compound & symmetry & theory & compression modulus [GPa] \\
\hline
Ag8 Sc1 Zn2 & C2/m, No. 12 & PBEsol & 113 \\
I4 K2 Pt1 & P4/mmm, No. 123 & MACE-MPA-0+D3(BJ) (machine-learned potential) & 11 \\